Compound & System & Method & Result \\
\hline
third transition state in the aqueous cleavage of the Ge-O bond of Ge(OH)3-OSiH3 (a cluster model of SiGe's oxide) by water & 6 further explicit waters, in pure water, associative path; at this point: H transfer & B3LYP-D4/C-PCM & Ge(central)–O(leaving) bond length 1.991 Å; magnitude of the imaginary wavenumber 536 cm-1 \\
homogeneous gas-phase protolytic reaction between GeCl$_2$(OCH$_3$)$_2$ and CH$_3$OH producing GeCl(OCH$_3$)$_3$ and HCl & - & ωB97X-D3(BJ) & distance between the newly bonded Ge and O atoms in the first product 1.74 Å; first-product Mayer bond order for the newly created Ge–O bond 1.11; Hirshfeld stockholder charge on the first product's germanium atom 0.59 e; d(H–Cl) of the new bond in the second product 1.28 Å; H-Cl Mayer BO (bond formed, product 2) 0.99 \\
second transition state in Ge-O bond breaking of Ge(OH)$_3$-OGe(OH)$_3$ (a GeO$_2$ cluster) by H$_3$O⁺-driven acid hydrolysis in water & 1 further explicit water, etchant at 1 mol/L, associative path; at this point: H transfer & B3LYP-D4/C-PCM & Ge(central)–O(leaving) bond length 1.894 Å; magnitude of the imaginary wavenumber 331 cm-1 \\
third transition state in the aqueous cleavage of the Ge-O bond of Ge(OH)3-OSiH3 (a cluster model of SiGe's oxide) by H3PO4 & 1 further explicit water, etchant at 1 mol/L, associative path; at this point: Ge-O breaks & B3LYP-D4/C-PCM & Ge(central)–O(leaving) bond length 2.684 Å; magnitude of the imaginary wavenumber 53 cm-1 \\